Calculated properties

Formula; System; Theory; Remark; log10 of the site-normalised net rate (s⁻¹) at 150 °C, parallel reactions not considered; log10 of the site-normalised net rate (s⁻¹) at 250 °C, parallel reactions not considered; log10 of the site-normalised net rate (s⁻¹) at 350 °C, parallel reactions not considered
amorphous HfO2 with 6.7 OH per nm²; "reaction O-H* + GaMe3 → O-GaMe2* + CH4 (GaMe3 = trimethylgallium) at a full inhibitor layer of (dimethylamino)trimethylsilane (bound by SiMe3(NMe2) + H* → SiC3H9* + C2H7N; 2.5 per nm²), 1.19 nm² cell, gas at 10 Pa"; transition-state theory on optB88-vdW//r2SCAN+rVV10; "not checked against measurements; one patch of a glass that a learned potential made; with estimated vibrations"; -1.5; -1.9; -2.1